PBEsol run on Zr2Ge (space group I4/mcm) finished: V/N = 19 Å³/atom
r2SCAN run on K3BP2 (space group C2/c) finished: static k value = 9
PET-OMAD-S (machine-learned potential) run on SrCaAuCu (space group Amm2) finished: ΔH_f = -0.4 eV atom⁻¹
PET-OMat-S (machine-learned potential) run on B3P2Sb (space group Imm2) finished: isotropic average of the lattice thermal conductivity tensor at 300 K = 130.2 W/m-K, mean phonon thermal conductivity κ_ph at 300 K, excluding phonon-isotope scattering = 143.4 W/m-K
r2SCAN run on MgTiCuZn (space group F-43m), at 20 GPa finished: V/N = 13 Å³/atom
TASK run on Sc3InAl2N6 (space group P-3m1), on the lattice of Sc3GaAl2N6 finished: theoretical lowest direct band-gap energy E_dir = 2.863 eV
r2SCAN run on Nb2RuMo2 (space group I4/mmm) finished: V/N = 16 Å³/atom
r2SCAN run on Sn6SiO8 (space group F-43m), +3.38% shear strain between [110] and [001] finished: minimum optical phonon frequency ω_min at the Γ point (imaginary modes negative) = -47.36 cm⁻¹, ε_∞ (isotropic average) = 4.936